DFT results

According to r²SCAN+rVV10, rhombohedral Sb$_2$Te$_3$ has a bulk modulus B$_0$ of 31 GPa. Measurements on it find a bulk modulus of 44.8 GPa (single crystal).

At the Boltzmann equation in r²SCAN level, monoclinic YScO$_2$(O$_2$) (space group P2$_1$/m) shows a Wigner coherence term as a fraction of the total lattice thermal conductivity at 300 K (r2SCAN, Boltzmann transport) of 2.85 %, a lattice thermal conductivity anisotropy ratio κ$_{max}$/κ$_{min}$ at 300 K (BTE, r2SCAN) of 1.25, a lowest principal lattice thermal conductivity at 300 K from the phonon Boltzmann equation with r2SCAN force constants of 10.65 W/mK, an average phonon linewidth-to-frequency ratio at 300 K from the Boltzmann transport equation with r2SCAN of 1.25 % and an orientationally averaged κ$_{lat}$ at 300 K from r2SCAN of 11.72 W/mK.

According to HSE06 hybrid DFT, tetragonal Cu$_2$MgSnTe$_4$ (space group I-42m) has a theoretical bandgap of 0.89 eV.

According to r²SCAN, for the best-conducting or the mean polarisation, Ca6Al2O (space group C2/m) (remark: above a zero of ε1 at 1.11 eV that is too damped to count) has an energy of the lowest-lying plasmon mode for the most conducting or the mean polarization of 9.30 eV.

At the r2SCAN meta-GGA level, LuAlO$_3$ perovskite shows an energy separation to the next conduction band at the CBM of 0.47 eV, a minimum splitting between the top two valence bands near the VBM of 0.00 eV, an effective hole mass m$_h$* along the direction of smallest mass of 2.62 m0, a hole effective mass in the heaviest direction of 4.80 m0, a splitting between the spin-up and spin-down valence band maxima of 0.00 eV and a splitting between the top two valence bands at the VBM of 0.04 eV.

According to a calculation of effective masses (r²SCAN on HSE06's structure, without spin-orbit coupling), orthorhombic MgBe$_2$Se$_3$ (space group Cmc2$_1$) has an absolute CBM offset between spin channels of 0.00 eV, an energy separation to the next conduction band at the CBM of 0.41 eV, a minimum splitting between the top two valence bands near the VBM of 0.00 eV, an effective hole mass m$_h$* along the direction of smallest mass of 0.92 m0, a hole effective mass in the heaviest direction of 1.24 m0 and a splitting between the spin-up and spin-down valence band maxima of 0.00 eV.

According to G0W0@r²SCAN, tetragonal TaGa (space group P4/mmm) has a G0W0 quasiparticle lifetime of electrons 2 eV above the Fermi level of 7.4 fs, a mean free path for inelastic scattering of 2 eV electrons at the G0W0 level of 4.6 nm, a mean free path for inelastic scattering of 5 eV electrons at the G0W0 level of 1.4 nm, a hot-hole lifetime at 2 eV (G0W0) of 9.3 fs and an inelastic scattering length of holes at 2 eV in the G0W0 approximation of 4.9 nm.

According to r2SCAN meta-GGA, a (11-1) slab of monoclinic Sc$_5$As$_2$ (space group C2/c) has a γ$_{surf}$ of 1.17 J m⁻².

According to r2SCAN meta-GGA, cubic MnPdCr$_4$S$_8$ (space group F-43m) has a density ρ of 4.10 g/cm³, an energy above the lowest-energy combination of other phases of 48 meV per atom, a cohesive energy E$_c$ of 4.15 eV per atom and a total DOS at the Fermi energy of 0.34 per eV per atom.

At the Boltzmann equation in the hybrid HSE06, with Al's mass set to 69.7 level, ZnAl2Te4 (space group I-4) (temperature: 300, mass of: Al, mass: 69.7) shows an average κ$_L$ at 300 K (HSE06 BTE, one element's mass modified) of 5.70 W/mK, a lattice thermal conductivity along the most conductive direction at 300 K from the Boltzmann transport equation (HSE06, atomic mass of one element changed) of 6.53 W/mK, a HSE06 Boltzmann-transport lattice thermal conductivity κ$_l$ along the poorest-conducting direction at 300 K after mass substitution on one element of 5.28 W/mK, a κ$_{ph}$ along the most conductive direction divided by κ$_{ph}$ along the least conductive at 300 K (Peierls–Boltzmann equation, HSE06, one element's mass artificially changed) of 1.24, a mean lattice thermal conductivity κ$_l$ at 300 K from HSE06 Boltzmann transport, with all elements monoisotopic and one assigned a different mass of 5.81 W/mK and an average phonon linewidth-to-frequency ratio at 300 K from the HSE06 Boltzmann transport equation with the mass of one element altered of 0.82 %.

At the r2SCAN meta-GGA level, the (107) surface of Sr2Mn2CuAs2O2 (space group I-4m2) shows a γ$_{surf}$ of 0.97 J m⁻².

At the r2SCAN meta-GGA level, tetragonal LiCuO (space group I4/mmm) shows a magnetic moment of 0.00 μB/atom.

According to r²SCAN+U, Cu3VO6 (space group Cmc21) has a density ρ of 4.47 g/cm³ and an energy above the lowest-energy combination of other phases of 87 meV per atom.

According to HSE06 hybrid DFT, rhombohedral Sb$_2$Te$_2$S (space group R-3m) has a theoretical bandgap of 0.50 eV.

According to HSE06 hybrid DFT, olivine Mg$_2$SiO$_4$ has a 300 K lattice thermal conductivity (LTC) along a from the Peierls–Boltzmann equation using HSE06 of 5.60 W/mK, a lattice thermal conductivity κ$_b$ at 300 K from HSE06 BTE calculations of 10.64 W/mK, a HSE06 lattice thermal conductivity κ$_{lat}$ in the c direction at 300 K from the phonon Boltzmann equation of 12.17 W/mK, a κ-weighted median phonon MFP (HSE06, BTE, 300 K) of 25.0 nm, a direction-averaged LTC in the isotopically pure limit at 300 K (phonon BTE at the HSE06 level) of 9.64 W/mK and a 4ph share of the total scattering rate of heat-carrying phonons at 300 K (HSE06 phonon BTE) of 4.7 %. In the lab, it shows a thermal conductivity of 3.3 W/(m K) (forsterite, ceramic) and a thermal conductivity of 5.12 W/(m K) (forsterite, average over directions).

According to AMSET without the carriers' screening of phonons (r²SCAN's bands fitted to HSE06's, with spin-orbit coupling), orthorhombic Na$_2$ZnS$_2$ (space group Ibam) has a Fröhlich scattering fraction for electrons in the impurity-free crystal at 600 K of 99 %, an AMSET peak σS² along the most favourable axis divided by σS² along the least favourable axis at equal n-type doping and 600 K of 1.1, an AMSET-calculated best-axis power factor (PF) at 600 K, maximized over electron concentration of 1.9 μW/(cm K²), an electron conductivity σ$_n$ at 600 K (10¹⁹ electrons/cm³, AMSET) of 28 S/cm and an electron drift mobility μ computed using AMSET at a carrier density of 10¹⁹ cm⁻³ and 600 K of 17 cm²/(V s).